Simulation summary

Hf2PtS10Sn2 (space group P-3m1, No. 164); r²SCAN+rVV10; energy of formation: -1.09 eV/atom
CaS3 (space group Aea2); r²SCAN+D3(BJ); energy of formation: -1.26 eV/atom
CdHgSe8Zn6 (space group P3m1, No. 156); r²SCAN; energy of formation: -0.74 eV/atom
Ag2BeS4Ti (space group I-42m, No. 121); MS1; energy of formation: -0.72 eV/atom
In3AlP3As (space group Cm); HSE06 (remark: doubtful: it includes the strain energy of another functional's geometry); energy of formation: -0.41 eV/atom
LiS2Sc (space group I4_1/amd, No. 141); PET-OMat-S (machine-learned potential); energy of formation: -1.76 eV/atom
RbScMnCl6 (space group P312); HSE06; energy of formation: -2.09 eV/atom
Al2Co2GeSi (space group Imma, No. 74); r²SCAN; energy of formation: -0.34 eV/atom
BiIn2S3SeY (space group Pm, No. 6); r²SCAN; energy of formation: -1.01 eV/atom
Sc4PdAg (space group Cmmm); r²SCAN+SOC; energy of formation: -0.35 eV/atom
K2Tl3InCl6 (space group C2); GGA-PBEsol; energy of formation: -1.28 eV/atom
MgO7Sn2Zn4 (space group R3m, No. 160); SOGGA (remark: doubtful: it includes the strain energy of another functional's geometry); energy of formation: -1.41 eV/atom
NbCo3Si4 (space group R3); LDA; energy of formation: -0.47 eV/atom
AsB4InPSb3 (space group P1, No. 1); PET-OMAD-S (machine-learned potential); energy of formation: 0.26 eV/atom
AlPd2Pt2 (space group C2/m, No. 12); optB88-vdW (remark: doubtful: it includes the strain energy of another functional's geometry); energy of formation: -0.48 eV/atom
thortveitite-type dicalcium diarsenate (space group C2/m, No. 12); r²SCAN; energy of formation: -2.27 eV/atom